First-principles data

Within HSE06, PbPtF4 (space group I4/mcm) is found to have a magnetization M of 0.00 Bohr magnetons per atom.
TiCl3 (space group P-1) was studied in rev-vdW-DF2 (remark: the magnetic order is undecided), where its magnetization M equals 0.00 Bohr magnetons per atom.
Within r2SCANh, Lu2Hf6O15 (space group P1) is found to have a magnetization M of 0.00 Bohr magnetons per atom.
rubidium lead tribromide (space group Pnma) was studied in r2SCAN, where its magnetization M equals 0.00 Bohr magnetons per atom.
MoO3 (space group P63/m) was studied in r2SCAN+rVV10, where its magnetization M equals 0.00 Bohr magnetons per atom.
double perovskite Cs2NaScBr6 was studied in HSE06, where its magnetization M equals 0.00 Bohr magnetons per atom.
rhombohedral perovskite barium cerium oxide was studied in r2SCAN, where its magnetization M equals 0.00 Bohr magnetons per atom.
Within optB86b-vdW, lutetium sesquiselenide (space group R-3c) is found to have a magnetization M of 0.00 Bohr magnetons per atom.
Li2Yb8O9 (space group R-3m) was studied in r2SCAN, where its magnetization M equals 0.00 Bohr magnetons per atom.
Within r2SCAN, YTi2O4 (space group Cmcm) is found to have a magnetization M of 0.00 Bohr magnetons per atom.
calcium dibromide (space group C2/m) was studied in r2SCAN+rVV10, where its magnetization M equals 0.00 Bohr magnetons per atom.
Within PBE, TmOI (space group P4/nmm) (remark: 4f moments left out) is found to have a magnetization M of 0.00 Bohr magnetons per atom.